Ba₃Ta₂TiO₉ in P3̄m1, #164 | LDA | electronic density of states near the Fermi level (within about 0.4 eV): 0.245 states/eV per atom
Mg₄SiGeO₈ in Pmc2₁, #26 | PBEsol | direction-averaged hole mass mh (harmonic mean): 2.135 mₑ | energy of mixing ΔE_mix (reference states: Mg₂SiO₄ and Mg₂GeO₄, both in space group Pnma): 3.127 meV per atom
Cr3Si-type triniobium aluminide, Be_Al defect, substitution level 1/8 | HISS | electronic density of states near the Fermi level (within about 0.4 eV): 0.833 states/eV per atom
TiVO4 in Pmc21, (110) surface, 10.4 Å film | HSE06 | electron affinity: 4.7 eV
Mg₂Zn₅CdSe₈ in I4̄m2, #119, well-separated dopants | r²SCAN+D4 | computed max. energy gap near EF: 2.073 eV | computed HOMO-LUMO energy gap ΔEHL: 2.073 eV
Y4N2Te3 in C2/m, (010) surface, 8.1 Å film | HLE16 | ionization energy: 5.2 eV
Al₃As₂Sb(101̄0) surface in P6₃mc, #186, 10.7 Å thick film | HLE16 | electron affinity: 4.5 eV
LaCO in C2/m, #12, P_C defect, substitution level 1/8 | MACE-MPA-0 (machine-learned potential) | ΔE_sub: 0.8 eV
CsTiTeSe in Cc, #9 | r2SCAN | Voigt–Reuss–Hill shear modulus: 5.59 GPa | E_VRH: 14.66 GPa | maximum site-projected spin moment: 0.882 Bohr magnetons | energy of mixing ΔE_mix (reference states: CsTiTe₂ and CsTiSe₂, both in space group C2/c): 3.381 meV per atom | Poisson's ratio (Hill): 0.312 | longitudinal sound speed in the polycrystalline material: 2.245 km/s
Zr₂NbPt₉ in P4/mmm, #123 | r²SCAN+rVV10 (remark: doubtful: the average over energy may be far from the value at the Fermi level itself, and can even change the other way) | electronic density of states near the Fermi level (within about 0.4 eV): 0.630 states/eV per atom
MnCo₂Al₃ in P4/mmm, #123, Mn_Co× defect, 24-atom supercell, referenced to the pure elements | PET-OMat-S (machine-learned potential) | defect formation energy: 0.9 eV
ZrTiO4 in P2/c | PBEsol | ΔEf: -3.4 eV per atom; vs experimental value: ZrTiO4 (Pbcn): formation enthalpy -2024.1 kJ/mol (298 K)
Cd2Hg2ZnSe5 in I-4m2, (100) surface, 4.2 Å film | r2SCAN | electron affinity: 3.9 eV
RuH in Fm-3m, (110) surface, 11.2 Å film | LDA (remark: doubtful: it includes the strain energy of another functional's geometry) | γ_surf: 2.8 J/m^2
InGaAsSb in P4̄m2, #115, Pb_Ga defect, dopant: Pb, 25% | optB88-vdW | computed HOMO-LUMO energy gap ΔEHL: 0.000 eV
NbWMo2Si2Ge6 in Imm2 | SevenNet-l3i5 (machine-learned potential) | ΔEf: -0.2 eV per atom
VAl₂Cl₈ in C2/c, #15, Cl_V× defect, 44 atoms per supercell | r²SCAN+D3(BJ) | mean outward relaxation of the nearest neighbours around the defect: 0.353 Å | greatest distance moved by any host atom: 0.891 Å
WPt in Pmma, #51 | r2SCAN | electronic density of states near the Fermi level (within about 0.4 eV): 0.554 states/eV per atom
Ti₂SnO₆ in P3̄1m, #162 | SevenNet-0 (machine-learned potential) | ΔEf: -2.6 eV per atom
MgPtPd₄(100) surface in Cmmm, #65, 3.9 Å thick film | HSE06 | computed bandgap: 0.0 eV
rubidium hexafluorozirconate (Rb₂ZrF₆) in P3̄m1, #164, S_F defect, substitution level 1/18 | r2SCAN | total spin moment ms of the cell: 1 Bohr magnetons | maximum site-projected spin moment: 0.711 Bohr magnetons
BaPd2Ga in Pmmn, (100) surface, 8.7 Å film | HSE06 | work function φ: 3.0 eV
CoPd₅As in P4/mmm, #123, Pd_As× defect, 28 atoms per supercell | r²SCAN+rVV10 | electronic density of states near the Fermi level (within about 0.4 eV): 0.636 states/eV per atom | total spin moment ms of the cell: 0.000 Bohr magnetons | maximum site-projected spin moment: 2.414 Bohr magnetons
VSnSSe₃ in Pm, #6, 2D sheet, 1L nanosheet | rVV10 | cleaving energy: 0.4 J/m^2